Simulation summary

Task: estimate the DFT (r2SCAN) result for tellurium incorporated on the selenium sublattice (Te_{Se}) in MnFe3Se4 [No. 111] (substitution level 1/16).
Answer: maximum site-projected spin moment 3.307 μ_B

Q: What does hybrid DFT (HSE06) give for Si substituting for B (site 2 of 4) in Ga3AlB4N8 [P3m1] (8.33% Si) (remark: doubtful: the moment doesn't fit the electron count, so bands are partly filled on this k-mesh)?
A: The calculated largest eigenvalue gap in the neighborhood of the Fermi level is 3.916 eV, the calculated energy gap between occupied and unoccupied states is 0.000 eV, the cell spin magnetic moment is 0.773 μ_B and the maximum site-projected spin moment is 0.031 μ_B.

Task: estimate the r2SCAN+rVV10 result for MoPtNi2 [I-4m2].
Answer: cell volume per atom 12.7 Å³/atom

Task: estimate the DFT (PBEsol) result for In5N2P2Sb [No. 119].
Answer: wavenumber of the lowest-lying optical phonon at the Brillouin zone centre (negative if imaginary) 31.53 cm^-1